Calculated properties

CuNb4Te2Se6 (C2/m, no. 12)
functional: r2SCAN+rVV10
net spin moment: 0.00 μ_B/atom

Cs2UBr5F (Cm, no. 8)
functional: r2SCAN+U
net spin moment: 0.22 μ_B/atom

La2Ag (I4/mmm)
functional: r²SCAN
net spin moment: 0.45 μ_B/atom

MnFe5Ni6 (Cmmm, no. 65)
functional: r²SCAN
net spin moment: 1.85 μ_B/atom

SnVS2 (R-3m, no. 166)
functional: r²SCAN
net spin moment: 0.00 μ_B/atom

AgPbH2Cl8 (P-1, no. 2)
functional: r2SCAN+rVV10
net spin moment: 0.00 μ_B/atom

C7H8CuN4S2 (P-1, no. 2)
functional: r2SCAN+rVV10
net spin moment: 0.00 μ_B/atom

CsPbFe2Br8 (Cm)
functional: r2SCAN+U+rVV10
net spin moment: 0.00 μ_B/atom

Th2AmAs3 (Immm, no. 71)
functional: r2SCAN+rVV10
net spin moment: 0.00 μ_B/atom

Cu3Mn(PO4)4 (Pm, no. 6)
functional: r2SCAN+U
net spin moment: 0.17 μ_B/atom

C14H12MnN2O6 (P21/c, no. 14)
functional: r2SCAN+rVV10
net spin moment: 0.00 μ_B/atom

Co3FeS8 (R-3, no. 148)
functional: r²SCAN
net spin moment: 0.25 μ_B/atom